Ga2Nb2Hf(100) surface (P4/mbm), 10.5-Å-thick slab by HISS => theoretical Eg 0.00 eV
TiNi(100) surface (Pnma), 10.2-Å-thick slab by HSE06 => theoretical Eg 0.00 eV [observed: bulk TiNi (phase not stated): band gap = 0 eV (metallic, no gap)]
WNbHf2C4(010) surface (C2/m), 7.9-Å-thick slab by HSE06 => theoretical Eg 0.00 eV
Ru2LaGeN(100) surface (Cmcm), 5.9-Å-thick slab by EV93 => theoretical Eg 0.00 eV
Hf2C (R-3m) by mBEEF => theoretical Eg 0.00 eV
NbTaHf (Cm) by GGA-PBEsol => theoretical Eg 0.00 eV
Ge3Se4(010) surface (C2/m), 5.6-Å-thick slab by PBEsol+D3(BJ) (remark: doubtful: the gap is so narrow that the bands may be crossed or inverted) => theoretical Eg 0.06 eV
Sr2NiCuP2 (P-6m2), (11-20) surface, 7.9 Å film by GGA-PBEsol => theoretical Eg 0.00 eV
In4HgAs4Se(11-20) surface (R3m), 4.3-Å-thick slab by GGA-PBEsol => theoretical Eg 1.57 eV
ZrBa2S2Te2 (I4/mmm) by HSE06 => theoretical Eg 0.61 eV
titanium disulfide (TiS2) (P63mc) by HSE06+D3 => theoretical Eg 0.67 eV [observed: TiS2 (CdI2 type, P-3m1): band gap = 0.3 eV (single crystal)]
SrMoO4 (Cmcm), (100) surface, 11.4 Å film by GGA-PBEsol => theoretical Eg 3.89 eV
Co4Mn(110) surface (I4/m), 11.6-Å-thick slab by HSE06 => theoretical Eg 0.00 eV
W2VGeSi5(100) surface (Fmm2), 6.8-Å-thick slab by HSE06 => theoretical Eg 0.00 eV
copper(I) iodide (CuI) (P-3m1), two-dimensional crystal, 1 monolayer by HSE06+D3 => theoretical Eg 3.37 eV [observed: bulk CuI (sphalerite, F-43m): band gap = 2.95 eV (298 K, direct)]
HgCd2S2Se(010) surface (Imm2), 8.4-Å-thick slab by HSE06 => theoretical Eg 1.86 eV
Ru5VTa2(100) surface (Pbam), 8.0-Å-thick slab by HSE06 => theoretical Eg 0.00 eV
Zr2Nb2B3 (C2/m) by r²SCAN => theoretical Eg 0.00 eV
Ge9C (R3m), (11-20) surface, 5.8 Å film by HSE06 => theoretical Eg 0.00 eV
Al3CoLa3Si2, (10-10) slab, slab thickness of about 12 Å, indexed in the ordered cell, La atoms nearest the surface replaced with Lu by GGA-PBEsol => theoretical Eg 0.00 eV
SnZr2(100) surface (P4/nmm), 6.1-Å-thick slab by HSE06 => theoretical Eg 0.00 eV
Zn3RuHf4(110) surface (P4/mmm), 11.5-Å-thick slab by HSE06 => theoretical Eg 0.00 eV
Ti2Zr2N3(001) surface (C2/m), 15.3-Å-thick slab by HSE06 => theoretical Eg 0.00 eV
Ga3NP2 (I-4m2), (100) surface, 7.3 Å film by SCAN => theoretical Eg 0.76 eV
Ni5O8 (C2/m) by vdW-DF2 (remark: not the ground state) => theoretical Eg 0.00 eV
ordered In0.25Al0.75As0.75Sb0.25(010) surface (Cm), 10.4-Å-thick slab by HISS => theoretical Eg 1.62 eV
Ag3ICl2Br6 (C2/m) by LDA => theoretical Eg 0.18 eV
La2RuCo3 (P63/mmc), (10-10) surface, 4.4 Å film by HSE06 => theoretical Eg 0.00 eV
MgIrAgIn (F-43m) by HSE06 => theoretical Eg 0.00 eV
Pb3Sn3SeTe5 (P2/m), (110) surface, 7.7 Å film by HSE06 => theoretical Eg 1.05 eV
MoCrAs3P (Cm) by HSE06 => theoretical Eg 0.00 eV
Mg2YAu (Cmcm), (100) surface, 10.9 Å film by r²SCAN => theoretical Eg 0.00 eV